| Crystal | Symmetry | Case | Method | Remark | Result |
|---|---|---|---|---|---|
| layered hexagonal (held flat) GaN | - | stress-free | r²SCAN+rVV10 | - | volume per cation site 22.22 Å³; c/a ratio 1.428 |
| reaction cyclo[CH(SiH)CHCHCHCH]* → (Cp)* + SiH* on Ni/Si-terminated NiSi(111) | - | - | RPBE//rev-vdW-DF2 | not checked against measurements | reaction energy (each species adsorbed separately) -1.04 eV |
| an O vacancy near the interface of SiO2 on Si(001) | - | 0.0 Å into the Si from interface 1, total charge 0, reaction: Si-Si + H2 → Si-H + H-Si | HISS | one path at one site in one model; the reactants have a lower arrangement; not checked against measurements | energy of the initial state relative to the neutral site alone and H2 in the gas 0.89 eV |
| the reaction NBN* → BN* + N* on Ru(0001) | - | - | rev-vdW-DF2 | not checked against measurements | reaction energy (each species adsorbed separately) -0.39 eV |
| 4H-carborundum | - | point defect Y_Si, 4H polytype, charge 0, spin 1/2, on the quasi-cubic site of Si, about Cs symmetry, nucleus: C with 3 Si at 1.85 to 1.88 Å and 1 Y at 2.23 Å, with the most spin | DD-PBE0 on HSE06 geometries | - | isotropic ¹³C hyperfine coupling a 59.9 MHz; axial ¹³C hyperfine coupling b (A∥ = a + 2b) 49.6 MHz; net spin on the atom (in its Voronoi cell) 0.516 electrons |
| gas-phase dissociative ionization e⁻ + nHexNH2 → CH3CH2CH2CH2CH2CH2NH⁺ (rearranged) + H + 2 e⁻ | - | parent molecule: hexylamine | PBE0-D3(BJ)//ωB97X-D3(BJ) | - | thermochemical threshold energy at 0 K 9.22 eV |
| hydroxylated α-cristobalite SiO2(101) with 4.9 single silanols per nm² | - | etch step (*O)2(*S)SiF + CH3F(g) → (*O)(*S)SiF2 + *OCH3 (CH3F breaking the Si-O back bond; S in place of one of the site's O neighbours), 1.63 nm² supercell | RPBE//r²SCAN+rVV10 | not checked against measurements | reaction energy (from the separated reactants to the product) 1.27 eV |
| the gas-phase dissociation SiClBr2⁻ → SiBr2⁻ + Cl | - | - | ωB97M-V//ωB97X-D3(BJ) | not checked against measurements | dissociation energy at 0 K 4.56 eV |
| InGaZnO4 (indium gallium zinc oxide) | No. 10 | Si_Ga-Va_Zn associate, Ga and Zn ordered in rows, charge -1, C1 symmetry, local vibrational mode: the 3rd highest of 4, mainly a stretch of O-Si | r2SCAN meta-GGA | its lab check passed, but had no case like this | isotope shift of the harmonic wavenumber (³⁰Si in place of ²⁸Si at the defect's Si) -3.4 cm-1; isotope shift of the harmonic wavenumber (¹⁸O in place of ¹⁶O at an O 1.68 Å from the defect's Si) -14.6 cm-1 |
| the gas-phase dissociative ionization e⁻ + InMe(OH)2 → InMe(OH) + OH⁺ + 2 e⁻ | - | - | ωB97M-V//ωB97X-D3(BJ) | not checked against measurements | thermochemical threshold energy at 0 K 16.72 eV |
| Si(100)-(2×1), with one OH and one H on each dimer, and every OH on the same side of the row | - | band of the twist of CH2 bonded to C and N (mixed with the rock of CH3 bonded to C; the lower in wavenumber of 2 such; one mode per cell) at the reacting site after the step O-H* + Hf(NEtMe)4 → O-Hf(NEtMe)3* + HNEtMe, 1.2 nm² cell | rev-vdW-DF2 | the product may have lower forms | harmonic wavenumber 1254 cm-1 |
| one Co atom on unsupported monolayer h-BN with a hole formed by removing one N and its three neighbours, its 6 rim atoms replaced with O | - | - | HSE06+rVV10 on r²SCAN+rVV10 geometries | not checked against measurements; assumes that the spin changes freely | barrier to pass through the sheet from where it lands 0.59 eV |
| IrAl | No. 221 | unsupported Ø 0.81 nm nanowire with [111] axial orientation, made, 20-atom Al10Ir10 repeat unit | r2SCAN meta-GGA | - | density of states at the Fermi level 0.444 states/(eV atom) |
| Al(N(CH3)3) dissociation to Al + N(CH3)3 (all species adsorbed on W(110)) | - | - | optB88-vdW//rev-vdW-DF2 | this method puts whole depositions too far uphill | reaction energy (each species adsorbed separately) 0.30 eV |
| ZnTe (zinc telluride) | No. 216 | point defect P_Te, optimal growth conditions for doping, P at -0.38 eV and Te at -0.89 eV on a chemical-potential scale where the pure elements are 0 | r²SCAN+rVV10 with HSE06 band edges | not checked against measurements | formation energy with Fermi level at valence band top (charge +1) 1.71 eV; formation energy with Fermi level at valence band top (charge -1) 1.10 eV; formation energy with Fermi level in mid gap -0.07 eV |
| gaseous Si(nPr)⁻ | - | triplet, anion of: propylsilicon | ωB97X-D3(BJ) | - | Si-C distance (center to ligand) 1.976 Å |